r²SCAN+rVV10 gives an α-In2Se3-type monolayer of Ga2Se3 (at +1% biaxial strain, uniform polarization reversal at fixed lattice, starting with the fourfold metal below and sixfold above, s is the path length over all atoms) (remark: not checked against measurements) a vacuum-to-vacuum electrostatic potential step (top minus bottom, s = 1.99 Å) of -0.22 V and a vacuum-to-vacuum electrostatic potential step (top minus bottom, s = 2.33 Å) of 0.00 V.